With ωB97M-V//r²SCAN+rVV10, we obtain for the reaction MoOCl4 → MoOCl3* + Cl* on amorphous HfO2 with 6.7 OH per nm² (1.19 nm² cell) (remark: not checked against measurements; one patch of a glass that a learned potential made; other bonds change too) a reaction energy from the separated reactants to the adsorbed products, with the surface annealed of -2.45 eV.

Calculations on the reaction [C4H9S]* + GaCl3 → Cl* + [C4H9S]GaCl2 at a full inhibitor layer of butanethiol (bound by BuSH → C4H9S* + ½ H2; 5.6 per nm²), less one molecule per cell, on pristine TiN(100) (lateral cell area: 1.78 nm²) with rev-vdW-DF2//r²SCAN+rVV10 (remark: not checked against measurements; in the adsorbed product the ligand only bridges to the surface; the reference layer relaxed to a lower form) yield a ΔE_r for forming the adsorbed products from the non-interacting reactants of -0.97 eV.